First-principles data

* cinnabar HgTe in P3121: r2SCAN+rVV10 theoretical minimum direct band gap 0.88 eV [measured: HgTe (zincblende, F-43m): band gap = 0.0 eV (298 K, zero-gap, direct)]
* GaZr4Sn3Te2Se2 in P-42m: DFT-r2SCAN net magnetic moment μ 0.00 μ_B/atom
* Sc4Zr2Cu8Be12Zn3 in C2/m, (10-1) surface: DFT-r2SCAN surface energy γ 1.88 J/m^2
* AlCuTm₂ in P4/mmm, (110) facet: DFT-r2SCAN surface energy γ 1.27 J/m^2